r2SCAN+SOC gives Cs2AgTaS4 (space group Fddd) a spin-orbit-induced spin splitting in the valence band of 0.00 meV, a valence-band spin-splitting strength αv of 0.00 eV Å, a spin splitting ΔCB of 0.00 meV and a spin-splitting coefficient αCB of 0.00 eV Å. r2SCAN+SOC predicts that SrBeGeO4 (space group I-4) has a spin-orbit-induced spin splitting in the valence band of 16 meV and a spin splitting ΔCB of 0.00 meV. r2SCAN+SOC gives FrAgS (space group Cmcm) a spin-orbit-induced spin splitting in the valence band of 0.00 meV, a valence-band spin-splitting strength αv of 0.00 eV Å, a spin splitting ΔCB of 0.00 meV and a spin-splitting coefficient αCB of 0.00 eV Å. r2SCAN+SOC predicts that C11H12N2O2 (space group P21) has a spin-orbit-induced spin splitting in the valence band of 0.00 meV and a spin splitting ΔCB of 0.00 meV. r2SCAN+SOC gives C24H16Cu2FeI4N8 (space group P-1) a spin-orbit-induced spin splitting in the valence band of 0.00 meV, a valence-band spin-splitting strength αv of 0.00 eV Å, a spin splitting ΔCB of 0.00 meV and a spin-splitting coefficient αCB of 0.00 eV Å. r2SCAN+SOC gives KAlSn2F8 (space group P-1) a spin-orbit-induced spin splitting in the valence band of 0.00 meV, a valence-band spin-splitting strength αv of 0.00 eV Å, a spin splitting ΔCB of 0.00 meV and a spin-splitting coefficient αCB of 0.00 eV Å. r2SCAN+SOC predicts that ScOF (space group Pbca) has a spin-orbit-induced spin splitting in the valence band of 0.00 meV, a valence-band spin-splitting strength αv of 0.00 eV Å, a spin splitting ΔCB of 0.00 meV and a spin-splitting coefficient αCB of 0.00 eV Å. r2SCAN+SOC predicts that AuAsAt (space group P-1) has a spin-orbit-induced spin splitting in the valence band of 0.00 meV, a valence-band spin-splitting strength αv of 0.00 eV Å, a spin splitting ΔCB of 0.00 meV and a spin-splitting coefficient αCB of 0.00 eV Å. r2SCAN+SOC gives Cs2Rb2ZnAs2 (space group R-3m) a spin-orbit-induced spin splitting in the valence band of 0.00 meV, a valence-band spin-splitting strength αv of 0.00 eV Å, a spin splitting ΔCB of 0.00 meV and a spin-splitting coefficient αCB of 0.00 eV Å. r2SCAN+SOC gives C11H8AgN5O3 (space group P-1) a spin-orbit-induced spin splitting in the valence band of 0.00 meV, a valence-band spin-splitting strength αv of 0.00 eV Å, a spin splitting ΔCB of 0.00 meV and a spin-splitting coefficient αCB of 0.00 eV Å. r2SCAN+SOC gives ordered NaBa0.5Ca0.5Br3 (space group R3) a spin-orbit-induced spin splitting in the valence band of 0.00 meV and a spin splitting ΔCB of 0.00 meV. r2SCAN+SOC gives NaSbCl2F4 (space group P42/m) a spin-orbit-induced spin splitting in the valence band of 0.00 meV, a valence-band spin-splitting strength αv of 0.00 eV Å, a spin splitting ΔCB of 0.00 meV and a spin-splitting coefficient αCB of 0.00 eV Å. r2SCAN+SOC gives Cs2Sr2BiAs (space group P4mm) a spin-orbit-induced spin splitting in the valence band of 0.00 meV, a spin splitting ΔCB of 0.00 meV and a spin-splitting coefficient αCB of 0.15 eV Å. r2SCAN+SOC gives C11H11BrO2S (space group Cc) a spin-orbit-induced spin splitting in the valence band of 0.00 meV and a spin splitting ΔCB of 0.00 meV. r2SCAN+SOC predicts that As2Se3 (space group P-1) has a spin-orbit-induced spin splitting in the valence band of 0.00 meV, a valence-band spin-splitting strength αv of 0.00 eV Å, a spin splitting ΔCB of 0.00 meV and a spin-splitting coefficient αCB of 0.00 eV Å. r2SCAN+SOC gives CaAlF5 (space group Immm) a spin-orbit-induced spin splitting in the valence band of 0.00 meV, a valence-band spin-splitting strength αv of 0.00 eV Å, a spin splitting ΔCB of 0.00 meV and a spin-splitting coefficient αCB of 0.00 eV Å. r2SCAN+SOC gives NaLi2VS4 (space group I-42m) a spin-orbit-induced spin splitting in the valence band of 0.00 meV and a spin splitting ΔCB of 0.00 meV. r2SCAN+SOC gives CoTaO4 (space group P2/c) a spin-orbit-induced spin splitting in the valence band of 0.00 meV, a valence-band spin-splitting strength αv of 0.00 eV Å, a spin splitting ΔCB of 0.00 meV and a spin-splitting coefficient αCB of 0.00 eV Å. r2SCAN+SOC predicts that Li3Y3TiS8 (space group R-3m) has a spin-orbit-induced spin splitting in the valence band of 0.00 meV, a valence-band spin-splitting strength αv of 0.00 eV Å, a spin splitting ΔCB of 0.00 meV and a spin-splitting coefficient αCB of 0.00 eV Å. r2SCAN+SOC gives AgAlSnS4 (space group I-4) a spin-orbit-induced spin splitting in the valence band of 23 meV and a spin splitting ΔCB of 0.00 meV. r2SCAN+SOC gives Fr2SeBr4Cl2 (space group I4/mmm) a spin-orbit-induced spin splitting in the valence band of 0.00 meV, a valence-band spin-splitting strength αv of 0.00 eV Å, a spin splitting ΔCB of 0.00 meV and a spin-splitting coefficient αCB of 0.00 eV Å. r2SCAN+SOC predicts that Ba2HfO2S2 (space group I4/mmm) has a spin-orbit-induced spin splitting in the valence band of 0.00 meV, a valence-band spin-splitting strength αv of 0.00 eV Å, a spin splitting ΔCB of 0.00 meV and a spin-splitting coefficient αCB of 0.00 eV Å. r2SCAN+SOC predicts that KCaH3 (space group Pnma) has a spin-orbit-induced spin splitting in the valence band of 0.00 meV, a valence-band spin-splitting strength αv of 0.00 eV Å, a spin splitting ΔCB of 0.00 meV and a spin-splitting coefficient αCB of 0.00 eV Å. r2SCAN+SOC predicts that Cs2PbO3 (space group Cmcm) has a spin-orbit-induced spin splitting in the valence band of 0.00 meV, a valence-band spin-splitting strength αv of 0.00 eV Å, a spin splitting ΔCB of 0.00 meV and a spin-splitting coefficient αCB of 0.00 eV Å. r2SCAN+SOC predicts that Cs4TlBr5 (space group I4) has a spin-orbit-induced spin splitting in the valence band of 0.00 meV and a spin splitting ΔCB of 2 meV. r2SCAN+SOC predicts that Y(ClO4)3 (space group P63/m) has a spin-orbit-induced spin splitting in the valence band of 0.00 meV, a valence-band spin-splitting strength αv of 0.00 eV Å, a spin splitting ΔCB of 0.00 meV and a spin-splitting coefficient αCB of 0.00 eV Å. r2SCAN+SOC gives Sr2Al2O5 (space group Ima2) a spin-orbit-induced spin splitting in the valence band of 0.00 meV and a spin splitting ΔCB of 0.00 meV. r2SCAN+SOC gives NaSbO3 (space group Fd-3m) a spin-orbit-induced spin splitting in the valence band of 0.00 meV, a valence-band spin-splitting strength αv of 0.00 eV Å, a spin splitting ΔCB of 0.00 meV and a spin-splitting coefficient αCB of 0.00 eV Å. r2SCAN+SOC gives Na5Y4Si4O16F (space group I-4) a spin-orbit-induced spin splitting in the valence band of 0.00 meV and a spin splitting ΔCB of 0.00 meV. r2SCAN+SOC gives Mg2CdO3 (space group Cc) a spin-orbit-induced spin splitting in the valence band of 4 meV and a spin splitting ΔCB of 0.00 meV. r2SCAN+SOC predicts that PbCeF6 (space group P2/c) has a spin-orbit-induced spin splitting in the valence band of 0.00 meV, a valence-band spin-splitting strength αv of 0.00 eV Å, a spin splitting ΔCB of 0.00 meV and a spin-splitting coefficient αCB of 0.00 eV Å. r2SCAN+SOC gives ZrSnS3 (space group Pnma) a spin-orbit-induced spin splitting in the valence band of 0.00 meV, a valence-band spin-splitting strength αv of 0.00 eV Å, a spin splitting ΔCB of 0.00 meV and a spin-splitting coefficient αCB of 0.00 eV Å.